Calculated properties

formula; space group; system; functional; unpaired electron number in the q = +2 state; unpaired electron number in the q = 0 state; unpaired electron number in the q = -1 state
strontium tungsten nitride Sr3WN4; Pmn2_1; W-site Nb; r²SCAN with HSE06 band edges; 1; 1; 0.00